{"compound": "Sr2Fe2OSe2F2", "space_group": "I4/mmm", "system": "neutral strontium vacancy (V_Sr), 36-atom cell", "method": "r2SCAN", "avg. 1NN radial relaxation around the defect (+ outward, − inward) [Å]": 0.231, "largest displacement magnitude among host-lattice atoms [Å]": 0.239}
{"compound": "BaCa2MgSi2O8", "space_group": "P-3", "system": "sodium-for-calcium substitution (Na_Ca), 1 in 6", "method": "PBEsol+D3(BJ)", "calculated widest DOS gap near the Fermi level EF [eV]": 5.062, "calculated energy of the lowest unoccupied state relative to the highest occupied state [eV]": 0.000}
{"compound": "Zr3C2O", "space_group": "C2/m", "method": "PBEsol", "enthalpy of formation [eV/atom]": -1.6}
{"compound": "Y3Ag2Al", "space_group": "P-3m1", "method": "PBEsol", "lowest Γ-point phonon frequency excluding acoustic modes (imaginary reported as negative) [cm⁻¹]": 55.30}
{"compound": "In4P2AsSb", "space_group": "Cm", "system": "Ge substituting for P (site 3 of 4), 1 in 8", "method": "PBEsol", "substitution energy E_sub [eV]": 1.1}
{"compound": "monoclinic WO3", "space_group": "P21/c", "system": "Sc substituting for W (site 1 of 2), 1 in 8", "method": "r2SCAN", "remark": "doubtful: it includes the strain energy of another functional's geometry", "substitution energy E_sub [eV]": 3.7}
{"compound": "Ca6LaTe8", "space_group": "I4/mmm", "system": "neutral lanthanum self-interstitial (La_i), 30-atom cell, from the pure elements", "method": "PBEsol", "defect formation energy [eV]": -4.6}
{"compound": "La4Y2O9", "space_group": "Cm", "system": "neutral lanthanum vacancy (V_La) (site 1 of 4), 30-atom cell, from the pure elements", "method": "r²SCAN+D3(BJ)-ATM", "defect formation energy [eV]": 13.5}